DFT results

Mg6ZnO7 [C2/m], +1% biaxial strain in the (100) plane
functional: PBEsol
volume: 9.5 Å³/atom